Computed values

Calculations on P on Si's site with added H near the interface of HfO2/SiO2 on Si0.75Ge0.25(001) strained to Si (3.1 Å into Si0.75Ge0.25 from interface 1 (top (001) face of Si0.75Ge0.25, in contact with SiO2)) with DFT (r2SCAN) (remark: one site in one model; one charge is only metastable; the passivant doesn't stay bonded at the defect; its depth differs with its charge; the same calculation in HSE06 missed its lab check) yield a transition level above valence band of Si0.75Ge0.25 (+2/+1) of -0.09 eV and a transition level above valence band of Si0.75Ge0.25 (+1/0) of -0.62 eV.
Calculations on a Si vacancy near the pseudomorphic Si0.75Ge0.25/Si(001) interface (4.8 Å into Si from interface 1, 4-fold Si-coordinated site) with HISS (remark: one site in one model; one charge is only metastable; the same calculation in HSE06 missed its lab check) yield a transition level above valence band of Si0.75Ge0.25 (+2/+1) of -0.10 eV.
With TASK, we obtain for an O vacancy near the interface of SiO2 on a Si0.75Ge0.25(001) layer strained to the Si lattice (a-SiO2 side, 4.5 Å from interface 2, site with 2 Si nearest neighbors) (remark: one site in one model; one charge is only metastable; the same calculation in HSE06 missed its lab check) a transition level above valence band of Si0.75Ge0.25 (+1/0) of -2.91 eV.